Formula & Case & Method & Remark & Out-of-plane polar cation-anion offset in cation plane 2 [Å] & Out-of-plane polar cation-anion offset in cation plane 3 [Å] & Out-of-plane polar cation-anion offset in cation plane 4 [Å] & Out-of-plane polar cation-anion offset in cation plane 5 [Å] & Out-of-plane polar cation-anion offset in cation plane 6 [Å] & Out-of-plane polar cation-anion offset in cation plane 7 [Å] \\
\hline
shorted FeCAP made of (001)-oriented Pca21 Hf0.5Zr0.5O2 and (111)-oriented, titanium-terminated TiN electrodes & 8 cation planes thick, ordered alloy, rock-salt TiN strained to fit the film, abrupt single-domain model, polarization counted from cubic fluorite, polarized from bottom to top, with one added H atom between cation planes 6 and 7 from the bottom, one per 79 Å², neutral cell, planes counted from the interface that the polarization points away from & r2SCAN+rVV10 & not checked against measurements; the film became distorted at an interface & 0.25 & 0.26 & 0.27 & 0.27 & 0.27 & 0.20 \\